a-Ge0.25As0.09Se0.66 was studied in a learned potential, where its density (d) equals 3.962 g/cm^3, its number density of atoms equals 30.98 atoms/nm³ and its MCN equals 2.602.
Within r2SCAN meta-GGA, amorphous P8Se92 (remark: a learned potential made the glass) is found to have a static dielectric constant ε_0 of 8.88.
a-Si0.68B0.22Mg0.1O1.79 was studied in r²SCAN with HSE06's shift (remark: a learned potential made the glass), where its computed optical band gap (Tauc) equals 7.39 eV and its n at 633 nm equals 1.494.
a-TaSiMgOxNy (Ta:Si:Mg = 45:35:20, O:N = 60:40) was studied in HSE06 hybrid DFT (remark: a learned potential made the glass), where its computed E_g (with band tails) equals 3.34 eV.
Within r²SCAN+rVV10, a-Si0.52K0.3Na0.1B0.08O1.36 (remark: a learned potential made the glass) is found to have a mean bond distance of 2.198 Å and an energy of formation of -2.72 eV/atom.
Within r2SCAN meta-GGA, a-SiAlSrOxNy (Si:Al:Sr = 79:13:8, O:N = 40:60) (remark: a learned potential made the glass) is found to have a static dielectric constant ε_0 of 7.75.
a-SiLaZrOxNy (Si:La:Zr = 50:39:11, O:N = 80:20) was studied in r2SCAN meta-GGA (remark: a learned potential made the glass), where its static dielectric constant ε_0 equals 15.5.
amorphous C60B18N17H5 at 2.433 g/cm³ was studied in r²SCAN+rVV10 (remark: a learned potential made the glass), where its E-modulus equals 283 GPa, its average coordination number Z equals 3.17, its mean bond distance equals 1.467 Å, its energy of formation equals 0.135 eV/atom and its hydrostatic pressure equals 4.8 GPa.
a-SiYAlOxNy (Si:Y:Al = 58:37:5, O:N = 56:44) was studied in r²SCAN with HSE06's shift (remark: a learned potential made the glass), where its computed optical band gap (Tauc) equals 4.57 eV and its n at 633 nm equals 1.960.
Within r²SCAN with HSE06's shift, amorphous Zn61Ge30W9 oxide (remark: a learned potential made the glass) is found to have a computed optical band gap (Tauc) of 3.58 eV and a n at 633 nm of 1.917.
amorphous Si40Y36Al24 oxide was studied in r²SCAN+rVV10 (remark: a learned potential made the glass), where its mass per unit volume equals 3.685 g/cm^3, its E-modulus equals 99.9 GPa, its ⟨CN_cation⟩ equals 5.03, its mean bond distance equals 1.992 Å and its energy of formation equals -3.37 eV/atom.
a-Zr0.5W0.29Hf0.12Te0.09O2.29 was studied in r²SCAN with HSE06's shift (remark: a learned potential made the glass), where its computed optical band gap (Tauc) equals 4.33 eV and its n at 633 nm equals 2.010.
a-La0.43Ti0.38Ba0.19O1.595 was studied in r2SCAN meta-GGA (remark: a learned potential made the glass), where its static dielectric constant ε_0 equals 20.8.
a-Si0.66Ti0.25Sr0.09O1.91 was studied in r2SCAN meta-GGA (remark: a learned potential made the glass), where its static dielectric constant ε_0 equals 6.97.
amorphous C56B35H9 at 2.450 g/cm³ was studied in r²SCAN+rVV10 (remark: a learned potential made the glass), where its E-modulus equals 359 GPa, its average coordination number Z equals 3.92, its mean bond distance equals 1.590 Å and its hydrostatic pressure equals 4.5 GPa.
Within r²SCAN+D3, a-Ge0.115As0.24Se0.645 (remark: a learned potential made the glass) is found to have a ΔE_f of -0.0793 eV/atom.
a-Ga0.15Ge0.29As0.16S0.4 was studied in r²SCAN+D3 (remark: a learned potential made the glass), where its ΔE_f equals -0.259 eV/atom.
a-Pb0.5Ba0.4Te0.1O1.1 was studied in r²SCAN+rVV10 (remark: a learned potential made the glass), where its mass per unit volume equals 6.664 g/cm^3, its E-modulus equals 29.3 GPa, its ⟨CN_cation⟩ equals 4.42, its mean bond distance equals 2.473 Å and its energy of formation equals -1.86 eV/atom.
a-HfLuAlOxNy (Hf:Lu:Al = 50:38:12, O:N = 50:50) was studied in r2SCAN meta-GGA (remark: a learned potential made the glass), where its static dielectric constant ε_0 equals 20.5.
a-Ga0.54In0.46O1.5 was studied in r²SCAN with HSE06's shift (remark: a learned potential made the glass), where its n at 633 nm equals 2.011.
Within r²SCAN+rVV10, amorphous Bi40Ti39Pb21 oxide (remark: a learned potential made the glass) is found to have a mass per unit volume of 7.059 g/cm^3, an E-modulus of 56.8 GPa, a ⟨CN_cation⟩ of 5.30, a mean bond distance of 2.190 Å and an energy of formation of -2.22 eV/atom.
Within r²SCAN with HSE06's shift, amorphous Ge40S36Se24 (remark: a learned potential made the glass) is found to have a n at 1550 nm of 2.601.
amorphous B70Si30 oxide was studied in r2SCAN meta-GGA (remark: a learned potential made the glass), where its static dielectric constant ε_0 equals 3.44.
Within r2SCAN meta-GGA, Fe0.68Co0.22B0.1 metallic glass (remark: a learned potential made the glass) is found to have a mass per unit volume of 7.733 g/cm^3, an average coordination number Z of 12.5, a mean bond distance of 2.520 Å and an energy of formation of 0.0599 eV/atom.
a-SiCaAlOxNy (Si:Ca:Al = 50:42:8, O:N = 60:40) was studied in r2SCAN meta-GGA (remark: a learned potential made the glass), where its static dielectric constant ε_0 equals 10.2.
Within r²SCAN with HSE06's shift, a-Ge0.36Sb0.14S0.5 (remark: a learned potential made the glass) is found to have a n at 1550 nm of 3.260.
a-Ge0.37Sb0.33Se0.3 was studied in r²SCAN with HSE06's shift (remark: a learned potential made the glass; this method failed a lab check: Tauc gap, between like materials), where its computed optical band gap (Tauc) equals 0.322 eV.
Within r2SCAN meta-GGA, amorphous Fe55B31Cu7Zr7 (remark: a learned potential made the glass) is found to have a mass per unit volume of 7.112 g/cm^3, an average coordination number Z of 11.7, a mean bond distance of 2.449 Å and an energy of formation of -0.0539 eV/atom.
Within r2SCAN meta-GGA, a-SiBOxNy (Si:B = 83:17, O:N = 48:52) (remark: a learned potential made the glass) is found to have a static dielectric constant ε_0 of 6.05.
amorphous Si oxynitride with 19% N was studied in r2SCAN meta-GGA (remark: a learned potential made the glass), where its static dielectric constant ε_0 equals 4.68.
a-Ge–S (40 at.% Ge and 60 at.% S) was studied in a learned potential, where its density (d) equals 3.067 g/cm^3, its number density of atoms equals 38.25 atoms/nm³ and its MCN equals 2.741.
Within r²SCAN+rVV10, a-Pb0.5Bi0.15Ba0.1Te0.25O1.325 (remark: a learned potential made the glass) is found to have a mass per unit volume of 7.187 g/cm^3, an E-modulus of 29.7 GPa, a ⟨CN_cation⟩ of 4.37, a mean bond distance of 2.318 Å and an energy of formation of -1.39 eV/atom.